Crystal; Case; Functional; Remark; Barrier to the t-phase [meV per formula unit]
Hf₀.₅Zr₀.₅O₂:Al (Pca2₁, 12.5% cation-site substitution, 3.12% of O sites vacant for charge balance); uniform switching through the tetragonal structure, (111) film, ε_biax = 0%, one quasirandom Hf₁₄Zr₁₄Al₄O₆₂ cell; HSE06 on r2SCAN+rVV10 geometries; "not checked against measurements; the polar phase is strongly distorted; a more distorted form of the stress-free polar phase is lower; the tetragonal structure is distorted; the reversed state isn't stable"; 2.5